Computed values

At the ωB97M-V//ωB97X-D3(BJ) level, gaseous Ir(Me-amd)(cod) (name: (1,5-cyclooctadiene)(N,N'-dimethylacetamidinato)iridium) (remark: not checked against measurements; more diffuse functions might bind the anion more; the ion is at best metastable) shows an anion vertical detachment energy of 0.14 eV.
At the PBEsol (partly with r²SCAN force constants) + T-matrix and Boltzmann transport level, a Ge-on-B substitution (GeB) in cubic BAs (q = +1, defect density 1×10²⁰ cm⁻³, without phonon-carrier scattering) (remark: the same calculation in r2SCAN missed its lab check on dopants that give free carriers; from a small supercell, whose images affect the defect strongly) shows a mean phonon-defect scattering rate from the force-constant change alone (1.5 THz) of 0.062 ns⁻¹, a mean phonon-defect scattering rate from the force-constant change alone (2 THz) of 0.23 ns⁻¹, a mean phonon-defect scattering rate from the force-constant change alone (3 THz) of 2.1 ns⁻¹, a mean phonon-defect scattering rate from the force-constant change alone (4 THz) of 31 ns⁻¹, a mean phonon-defect scattering rate from the force-constant change alone (6 THz) of 32 ns⁻¹ and a mean phonon-defect scattering rate from the force-constant change alone (8 THz) of 13 ns⁻¹.
According to PBEsol on HSE06 geometries, interstitial O in hexagonal La2O3 (P-3m1) (charge +1, spin 1/2, about Ci symmetry, nucleus: O with 4 La at 2.38 to 2.41 Å and 1 O at 2.60 Å, 2.6 Å from the atom with the most spin, mean of 2 alike) (remark: this charge is never the stable one) has an isotropic ¹⁷O hyperfine coupling a of -3.65 MHz, an axial ¹⁷O hyperfine coupling b (A∥ = a + 2b) of -8.09 MHz, a quadrupole coupling eQVzz/h of ¹⁷O of -0.74 MHz and a net spin on the atom (in its Voronoi cell) of 0.053 electrons.
At the scalar-relativistic LDA level, an isolated neutral Cd–Pt atom pair (lowest electronic state found, relative to the separated-atom limit) (remark: not checked against measurements) shows an interaction energy (0.9 Å apart) of 459.1 eV and an interaction energy (1 Å apart) of 289.2 eV.